{"formula": "Ta3Fe", "sg": "Pm-3n", "case": "neutral tantalum-on-iron antisite defect, Fe-rich case, periodic cell with 32 atoms", "xc": "PBEsol", "E_f [eV]": 1.11}
{"formula": "Ba2MgAu3Ge4", "sg": "P-4m2", "case": "Bi substituting for Ge (site 1 of 3), 1 in 16", "xc": "SOGGA", "remark": "doubtful: it includes the strain energy of another functional's geometry", "ΔE_sub [eV]": 0.44}
{"formula": "NbFeNi2", "sg": "I4/mmm", "case": "(100) surface, 9.0 Å film", "xc": "HSEsol", "remark": "doubtful", "E_vac − E_F [eV]": 4.29}
{"formula": "Ba2SrCaS4", "sg": "Cmmm", "xc": "GAM", "polycrystalline longitudinal sound velocity [km s⁻¹]": 4.718, "speed of sound (shear waves, polycrystal) [km s⁻¹]": 2.757, "Debye temperature (elastic) [K]": 291.9}
{"formula": "La4N2O", "sg": "R-3m", "case": "(11-20) surface, 7.2 Å film", "xc": "HSE06", "density of states N(E) averaged over approximately E_F ± 0.2 eV [states/eV per atom]": 0.610}
{"formula": "CoPt3Cu2", "sg": "Pmm2", "case": "neutral cobalt-site vacancy, 36-atom cell, μ_i = μ_i(pure element)", "xc": "PBEsol", "E_f [eV]": 1.11}
{"formula": "V6Au", "sg": "R-3", "case": "(10-10) surface, 12.9 Å film", "xc": "r²SCAN", "mean NN distance [Å]": 2.453, "vertical distance between the film's topmost and bottommost nuclei [Å]": 11.94, "shortest interatomic distance d_min [Å]": 2.367}
{"formula": "Cu3NbS3Se", "sg": "R3m", "case": "As substituting for Se, 1 in 4", "xc": "HSE06", "ΔE_sub [eV]": 2.28}
{"formula": "KRuS3", "sg": "R-3m", "xc": "PBEsol", "arithmetic mean of the Voigt and Reuss shear moduli [GPa]": 14.56, "Young's modulus (Voigt–Reuss–Hill average) [GPa]": 37.93, "C11 [GPa]": 98.62, "C12 [GPa]": 53.07, "C13 [GPa]": 12.30, "C33 [GPa]": 24.11}
{"formula": "Ca2Pd3Zn", "sg": "R-3m", "case": "calcium-site strontium, site fraction 1/8", "xc": "HSE06", "density of states N(E) averaged over approximately E_F ± 0.4 eV [states/eV per atom]": 0.272}
{"formula": "NaNiO2", "sg": "Pmmn", "case": "(100) surface, 8.4 Å film", "xc": "r²SCAN+rVV10", "density of states N(E) averaged over approximately E_F ± 0.2 eV [states/eV per atom]": 0.306, "spin polarization ratio near the Fermi energy [%]": -42.68, "largest single-site spin moment (m_max) [μB]": 1.516}
{"formula": "Ca2Pt3NiSi4", "sg": "P-4m2", "case": "neutral Si vacancy (site 2 of 3), 30-atom cell", "xc": "r²SCAN+SOC", "density of states N(E) averaged over approximately E_F ± 0.4 eV [states/eV per atom]": 0.501}
{"formula": "Li6Be3Si2Ge", "sg": "Imm2", "xc": "optB88-vdW", "formation energy per atom [eV/atom]": -0.21}
{"formula": "delafossite copper indium oxide", "sg": "R-3m", "case": "indium-site iridium, site fraction 1/7", "xc": "HSE06", "calculated largest spacing between adjacent energy levels near the Fermi level [eV]": 1.714, "calculated energy of the lowest unoccupied state relative to the highest occupied state [eV]": 1.714}
{"formula": "2H-niobium diselenide", "case": "niobium-site magnesium, site fraction 1/8", "xc": "PET-OMAD-S (machine-learned potential)", "remark": "doubtful: it includes the strain energy of another functional's geometry", "ΔE_sub [eV]": 1.83}
{"formula": "TiSn2PtSe8", "sg": "P1", "case": "neutral selenium-site vacancy (site 7 of 8), supercell of 24 atoms", "xc": "GAM", "density of states N(E) averaged over approximately E_F ± 0.4 eV [states/eV per atom]": 0.389}